Simulation summary

According to r2SCAN, Fe substituting for Si at the 30° Si-core basal Shockley partial in carborundum (SiC) (P6_3mc) (4H polytype, Burgers vector 1/3⟨1-100⟩, line along ⟨11-20⟩, glide plane (0001), core structure: glide set, with its core atoms paired along the line, one defect per 12.3 Å of line) has a distance between iron and its closest atom in the bulk, charge -1 of 2.00 angstrom, a Löwdin atomic charge on Fe in the bulk (q = -1) of 1.37 e and a Hirshfeld-projected atomic moment of iron in the bulk for defect charge -1 of 3.66 μB.